Computed values

La on Hf's site next to S on O's site in monoclinic HfO2 [P21/c] (charge 0, spin 1/2, on the O site with 3 Hf at a mean 2.08 Å, about C1 symmetry, nucleus: O with 3 Hf at 2.09 to 2.23 Å and 1 La at 2.42 Å, 3.01 Å from the atom with the most spin) was studied in HSE (remark: this charge is never the stable one), where its principal ¹⁷O hyperfine value (smallest in size) equals -3.07 MHz, its principal ¹⁷O hyperfine value (middle in size) equals -3.08 MHz, its principal ¹⁷O hyperfine value (largest in size) equals -14.3 MHz and its core-polarization part of the isotropic ¹⁷O hyperfine coupling equals 2.94 MHz. Within HSE, the Si_{Al}-Si_{Al} associate in θ-Al₂O₃ [C2/m, No. 12] (charge +1, spin 1/2, on the Al site with 4 O at a mean 1.77 Å and the Al site with 4 O at a mean 1.77 Å, about Cs symmetry, nucleus: O with 2 Si at 1.73 Å and 1 Al at 1.88 Å, 1.73 Å from the atom with the most spin) (remark: this charge is never the stable one) is found to have a principal ¹⁷O hyperfine value (smallest in size) of -156 MHz, a principal ¹⁷O hyperfine value (middle in size) of -157 MHz, a principal ¹⁷O hyperfine value (largest in size) of -212 MHz and a core-polarization part of the isotropic ¹⁷O hyperfine coupling of 12.3 MHz. The point defect Bi_{Zr} in monoclinic O₂Zr (charge 0, spin 1/2, about C1 symmetry, nucleus: O with 2 Zr at 2.03 to 2.14 Å and 1 Bi at 2.13 Å, 2.13 Å from the atom with the most spin) was studied in HSE (remark: this charge is never the stable one), where its principal ¹⁷O hyperfine value (smallest in size) equals -22.5 MHz, its principal ¹⁷O hyperfine value (middle in size) equals -22.8 MHz, its principal ¹⁷O hyperfine value (largest in size) equals -81.2 MHz and its core-polarization part of the isotropic ¹⁷O hyperfine coupling equals 16.2 MHz.